Simulation summary

amorphous InGaZnO4 quenched at 3 K/ps, O atom (neighbours Zn at 1.97 Å (which has 4 O), In at 2.08 Å (5 O), In at 2.17 Å (6 O)), defect-free, quenched sample 1, 1 eV broadening, energy scale calibrated to ZnO's measured peak | r²SCAN with a full core hole (remark: such values missed their lab check; a learned potential made the glass) | onset of the O K-edge absorption (where the cross-section reaches 0.25 Mb): 530.99 eV | centroid of the O K-edge absorption (over 528 to 548 eV): 538.33 eV | peak energy of the O K-edge absorption (1st of 3 peaks): 534.0 eV | peak energy of the O K-edge absorption (2nd of 3 peaks): 539.0 eV | peak energy of the O K-edge absorption (3rd of 3 peaks): 546.8 eV